| Compound | Space group | Method | Result |
|---|---|---|---|
| WHfSi | No. 62 | r²SCAN | planar-surface α<sub>s</sub> 45 %; plasmonic quality factor −ε<sub>1</sub>/ε<sub>2</sub> at 633 nm 0.00; spectral reflectance at 633 nm 51 %; 633 nm reflectivity contrast between light polarizations 2 points; ratio of the second-largest to the largest principal plasma energy 0.88 |
| Y<sub>3</sub>GeC | No. 221 | r²SCAN | planar-surface α<sub>s</sub> 55 %; plasmonic quality factor −ε<sub>1</sub>/ε<sub>2</sub> at 633 nm 0.00; spectral reflectance at 633 nm 44 %; 633 nm reflectivity contrast between light polarizations 0 points; ratio of the second-largest to the largest principal plasma energy 1 |
| LiPd2Si | Fm-3m | r²SCAN | planar-surface α<sub>s</sub> 26 %; plasmonic quality factor −ε<sub>1</sub>/ε<sub>2</sub> at 633 nm 1.77; spectral reflectance at 633 nm 73 %; light transmittance τ<sub>v</sub> of a layer of thickness 10 nm under daylight illumination 58 %; 633 nm reflectivity contrast between light polarizations 0 points; ⟨ε<sub>2</sub>^inter⟩ (λ = 800–2500 nm) 7.1 |
| TiMg<sub>3</sub>C | No. 123 | r²SCAN | planar-surface α<sub>s</sub> 30 %; plasmonic quality factor −ε<sub>1</sub>/ε<sub>2</sub> at 532 nm 0.81; spectral reflectance at 532 nm 72 %; light transmittance τ<sub>v</sub> of a layer of thickness 10 nm under daylight illumination 15 %; 532 nm reflectivity contrast between light polarizations 0 points; ratio of the second-largest to the largest principal plasma energy 0.82 |